Task: estimate the PBEsol on r²SCAN+rVV10 geometries result for a free-standing (100) film of 4 cation layers cut from non-polar orthorhombic (Pbcn) ZrO2 (indexed on a 5.0 × 5.6 × 5.2 Å cell, bare) (remark: not checked against measurements; the Pbcn crystal isn't quite a minimum; the film left that phase as it relaxed, and what it became depends on the search).
Answer: surface excess energy per unit area relative to the parent crystal, averaged over both sides 1.373 J/m², ΔE_tot w.r.t. the bulk P21/c phase 782.9 meV per cation and abs(E_vac(top face) − E_vac(bottom face)) 0.00 eV

Q: What does PBEsol on r²SCAN+rVV10 geometries give for an isolated slab with 6 metal-atom layers built from bulk P42/nmc Hf₀.₅Zr₀.₅O₂ in the (001) orientation (indexed on a 3.6 × 3.6 × 5.2 Å cell, Hf and Zr in alternate planes, with 1 × (O replaced by 2 F) on each face per 26 Å² cell) (remark: not checked against measurements; the film left that phase as it relaxed, and what it became depends on the search)?
A: The area-normalized excess energy ΔE/2A (average of both faces, relative to the crystal and free HF and H₂O at 0 K) is -0.301 J/m², the energy measured from bulk monoclinic (P21/c) and reservoirs of free HF and H₂O at 0 K is 26.3 meV per cation, the substitution energy per O replaced with 2 F, relative to the clean slab, with HF as reactant and H₂O as by-product (negative if exothermic) is -2.714 eV and the abs(E_vac(top face) − E_vac(bottom face)) is 0.00 eV.

Q: What does r²SCAN on r²SCAN+rVV10 geometries give for a free-standing (112) film of 8 cation layers cut from tetragonal (P42/nmc) HfO2 (indexed on a 3.6 × 3.6 × 5.2 Å cell, at +3% biaxial strain, bare) (remark: not checked against measurements; the film left that phase as it relaxed, and what it became depends on the search)?
A: The surface excess energy per unit area, averaged over both sides and referenced to the equally strained crystal is 1.361 J/m², the energy difference ΔE relative to the undeformed monoclinic (P21/c) bulk crystal is 594.4 meV per cation and the abs(E_vac(top face) − E_vac(bottom face)) is 0.00 eV.